* (100)-oriented Al1 Co2 U2 surface [P4/mbm], d_slab = 3.5 Å: DFT-LDA density of states within about 0.2 eV of the Fermi energy 2.140 states/eV per atom, spin polarization around the Fermi energy 24.49 %, maximum spin magnetic moment on a single atom 0.535 μ_B